Simulation summary

| Crystal | Space group | Case | Functional | Average outward relaxation of the first-neighbor shell around the defect [angstrom] | max. displacement of host atoms [angstrom] |
|---|---|---|---|---|---|
| AuCs$_{4}$Br$_{3}$ | No. 65 | neutral Br-on-Au antisite, 32-atom cell | hybrid DFT (HSE06) | -0.028 | 0.030 |
| Pt$_{2}$YGe | No. 194 | neutral Pt vacancy, 32-atom cell | DFT (r2SCAN) | -0.017 | 0.132 |
| NpNaCO$_{5}$ | No. 31 | neutral O vacancy (site 1 of 4), 32-atom cell | DFT-PBEsol | -0.209 | 0.209 |
| MgZnSn3O8 | Cm | neutral Sn vacancy (site 2 of 2), 26-atom cell | DFT (r2SCAN) | 0.210 | 0.301 |
| CrTiZrN3 | I4mm | neutral Cr-on-Zr antisite, 30-atom cell | DFT (r2SCAN) | -0.063 | 0.094 |
| In$_{3}$TiZr$_{3}$Se$_{8}$ | No. 166 | neutral In vacancy, 30-atom cell | DFT (r2SCAN) | -0.017 | 0.071 |
| palladinite (palladous oxide) | - | neutral O vacancy, 32-atom cell | DFT (r2SCAN) | -0.170 | 0.177 |
| HfZr2CrN4 | I-4m2 | neutral Zr-on-Hf antisite, 32-atom cell | DFT (r2SCAN) | 0.027 | 0.027 |